Calculated properties

Formula  Symmetry  System  Theory  Remark  Result
Tl3CrTi2S6  No. 12  -  DFT-r2SCAN  -  distance to the convex hull 18 meV/atom; atomization energy per atom 4.15 eV per atom; density of states at the Fermi energy 0.41 per eV per atom; γ_bare 11.5 mJ/(mol K²); crystal density 6.19 g/cm³; formation energy with SOC -1.055 eV per atom
LaIrZn2  No. 160  -  DFT-r2SCAN  -  iridium electric field gradient (Vzz) 25.7 ×10²¹ V/m²; quadrupole asymmetry parameter for iridium 0.00
Mg2SiO4  Cmc21  interstitial Si, in the growth that favours it most  r2SCAN with HSE06 band edges  further charges may be stable  formation energy at the VBM for charge state +4 -8.28 eV; formation energy at the VBM for charge state +3 -5.00 eV; formation energy at the VBM for charge state +2 -2.57 eV; formation energy at the VBM for charge state +1 2.65 eV; formation energy at the VBM for charge state 0 7.22 eV
TiTaPt6  No. 123  -  r2SCAN+SOC  -  MCA constant 0.054 MJ/m³; MCA energy 0.042 meV per magnetic atom
Ta2FeCo  No. 38  -  r2SCAN+SOC  -  Fe orbital moment for magnetization along the a axis 0.037 μ_B; orbital magnetic moment of iron with spins along the b axis 0.028 μ_B; orbital magnetic moment of cobalt with spins along the b axis 0.040 μ_B
Sr3GaP3  No. 64  -  r2SCAN+rVV10 and r2SCAN  -  hole polaron effective mass 0.87 m₀
Li2CN2  I4/mmm  V on Li's site  DD-RSH-CAM  -  (+1/0) charge transition level below the CBM 1.74 eV
fergusonite LaNbO4  C2/c  Nb on La's site  r2SCAN with HSE06 band edges  -  ZPL (h⁺ capture at q = +1) 3.40 eV; lattice relaxation energy for hole capture by the +1 charge state 0.99 eV; avg. phonon energy (h⁺ capture at q = +1) 56 meV; classical activation energy for non-radiative capture of a hole by the defect with charge +1 1.45 eV; peak photon energy emitted if hole capture by the +1 charge state is radiative 2.40 eV; FWHM at 300 K of the luminescence from hole capture by a centre of charge +1 0.62 eV
LaCoPO  P4/nmm  -  DFT-PBEsol  -  spin polarisation of the current towards the majority spin -14 %
C46H26Cl6  No. 2  -  r2SCAN+rVV10 shifted to the HSE06 gap  -  linear absorption coefficient (direct transitions, 589 nm) 7.8 per μm
V6MnAl  No. 38  -  r2SCAN+SOC  -  orbital magnetic moment of manganese with spins along the b axis 0.004 μ_B; m_orb(Mn) for M ∥ c 0.006 μ_B
LaGdN2  No. 166  -  r2SCAN+SOC  -  MCA constant -1.16 MJ/m³; MCA energy -0.49 meV per magnetic atom
Ba2Au4In2Ga  No. 139  -  DFT-r2SCAN  -  size of the Au NMR quadrupolar coupling CQ 369 MHz; Au NQR frequency ν_NQR (highest line) 187 MHz
LaIrC2  No. 38  Mössbauer hyperfine parameters of 193Ir  DFT-r2SCAN  -  nuclear quadrupole splitting of Ir 10.37 mm/s; iridium electric field gradient (Vzz) 67.2 ×10²¹ V/m²; quadrupole asymmetry parameter for iridium 0.09
scheelite-type BaWO4  No. 88  chlorine-for-oxygen substitution, Δμ at the growth limit of lowest defect ΔHf  r2SCAN with HSE06 band edges  -  formation energy at the VBM for charge state +1 -2.02 eV; formation energy at the VBM for charge state 0 2.07 eV
LaMnAuGe2  No. 119  Mössbauer hyperfine parameters of 197Au  DFT-r2SCAN  -  nuclear quadrupole splitting of Au 0.02 mm/s; gold electric field gradient (Vzz) 0.23 ×10²¹ V/m²; quadrupole asymmetry parameter for gold 0.00
tetragonal HgCdTe2(100) [zincblende (110)] covered by orthorhombic SrHfO3(001)  -  -  r2SCAN+rVV10  -  W_sep 0.49 J/m²
alpha-YSF  P4/nmm  S on F's site  DD-RSH-CAM  -  (+1/−1) charge transition level above the VBM 1.30 eV; (+1/−1) charge transition level below the CBM 1.47 eV
tetragonal CdZnTe2(001) [zincblende (100)]/cubic InAs(100) heterojunction, coincidence cell 3  -  -  DFT-HSE06  not checked against measurements  ΔEv (CdZnTe2 relative to InAs) 0.12 eV
TiNiRhAu  No. 47  Mössbauer hyperfine parameters of 197Au  DFT-r2SCAN  -  nuclear quadrupole splitting of Au 1.16 mm/s; gold electric field gradient (Vzz) 10.8 ×10²¹ V/m²; quadrupole asymmetry parameter for gold 0.23
La2MgFe2  No. 65  -  r2SCAN+SOC  -  MCA constant 0.49 MJ/m³; MCA energy 0.19 meV per magnetic atom; magnetocrystalline anisotropy field μ₀H_A 3.2 T; κ (magnetic hardness) 2.06; upper bound on (BH)_max 29 kJ/m³
Mn4Pd15Bi  No. 123  -  r2SCAN+SOC  -  MCA constant 0.20 MJ/m³; MCA energy 0.094 meV per magnetic atom
ordered Hf0.5Ti0.5O2  No. 88  nitrogen-for-oxygen substitution, Δμ at the growth limit of lowest defect ΔHf  r2SCAN with HSE06 band edges  -  formation energy ΔEf with the Fermi level at the center of the bandgap 1.86 eV
F-43m BP(111)B on Cmcm BaPdS2(110)  -  -  r2SCAN+rVV10 with HSE06 band edges  -  ΔEv (BP relative to BaPdS2) 0.58 eV; ΔEc (BP relative to BaPdS2) 1.32 eV
Ti2AuN MAX phase  -  Mössbauer hyperfine parameters of 197Au  DFT-r2SCAN  -  nuclear quadrupole splitting of Au -3.92 mm/s; gold electric field gradient (Vzz) -37.0 ×10²¹ V/m²; quadrupole asymmetry parameter for gold 0.00
BaYAuSi3  Fmmm  -  DFT-r2SCAN  -  quadrupole asymmetry parameter for yttrium 0.48
MnInSn2S5  No. 4  -  r2SCAN+rVV10  -  magnitude of the Mn spin magnetic moment with spin-orbit coupling 3.51 μ_B
HgCrF6  No. 2  -  r2SCAN+U shifted to the HSE06 gap  -  E_onset (direct absorption, α = 1/μm) 3.02 eV; theoretical offset of the absorption onset above the band gap 0.10 eV; E_onset (direct absorption, α = 10/μm) 3.28 eV; linear absorption coefficient (direct transitions, 589 nm) 0.00 per μm; ideal solar cell efficiency for a 0.5 μm thick absorber with direct absorption only 3.2 %
Zn4B6O12Se  No. 217  temp. 600 K  DFT-r2SCAN  -  lattice heat conductivity 9.1 W m-1 K-1; κL at 100 nm grain size 4.9 W m-1 K-1; lattice heat diffusivity 2.6 mm²/s
Ti0.8Al0.2O1.9 gate dielectric on InGaAs2  -  -  DFT-r2SCAN  a learned potential made the glass; this method failed its lab check  dielectric film density 3.165 g/cm³; optical dielectric constant of the insulator 4.156
Mg2RhIr5B2  No. 127  -  DFT-r2SCAN  -  Néel point 79 K; TMF 208 K; θCW 186 K
SrRhPt  Imma  -  DFT-r2SCAN  -  platinum electric field gradient (Vzz) -24.7 ×10²¹ V/m²; quadrupole asymmetry parameter for platinum 0.10